Calculated properties

Q: What does r²SCAN give for CaB2C4 (I4/mmm)?
A: The net moment is 0.00 μB/atom.